Calculated properties

DFT-PBEsol run on α-cristobalite SiO2(101) with a single-silanol density of 4.9 nm⁻², band of the O-H stretch of OH bonded to Sn (one mode per cell) at the reacting site after the step Sn-O-H* + HfCl4 → Sn-O-HfCl3* + HCl (earlier: SnCl4 binds at O-H and loses Cl as HCl, then H2O replaces the grafted group's Cl with OH, releasing HCl (three times)), 1.6 nm² per periodic cell (remark: the product may have lower forms) finished: d_avg of the bonds involved in the stretching mode = 0.974 Å
r²SCAN+rVV10 run on β-phase Si3N4 (10-10) surface with areal densities of 4.5 NH2/nm² and 4.5 NH/nm², band of the antisymmetric C-H stretch of CH3 bonded to N (the 2nd highest in wavenumber of 3 such; 4 modes per cell) at the reacting site after the step N-H* + Hf(NMe2)4 → N-Hf(NMe2)3* + HNMe2, 1.3 nm² per periodic cell (remark: the product may have lower forms) finished: d_avg of the bonds involved in the stretching mode = 1.103 Å, longitudinal Cartesian force constant between the bonded atoms = 26.7 eV/Å²